DFT results

Formula & Case & Method & Remark & TS distance between the Hf and Si atoms that become bonded [Å] & TS distance between the N and Si atoms that become bonded [Å] & TS bond length of the Hf–N bond that is cleaved [Å] & Lower bound on the size of the imaginary frequency along the reaction coordinate at the TS [cm^-1] \\
\hline
bare Si(100), with buckled dimers (p(2×2)) & reaction Hf(NEtMe)4 → Hf(NEtMe)3* + NEtMe* (dissociative adsorption), 1.18 nm² cell & r2SCAN+rVV10 & crowded by its periodic images; the saddle may be that of another motion & 3.47 & 2.73 & 2.07 & 55 \\